{"formula": "Ga1 Ge1 H1 Sr1", "sg": "P3m1", "xc": "PBEsol", "remark": "doubtful", "electron effective mass m* [mₑ]": 0.25}
{"formula": "NaCl-type SrSe", "case": "at 2 GPa", "xc": "PBEsol", "isotropic Poisson ratio (VRH)": 0.255, "longitudinal sound velocity v_l (polycrystalline) [km/s]": 4.465, "shear sound speed (polycrystalline) [km/s]": 2.561, "θ_D from elastic constants [K]": 277.4}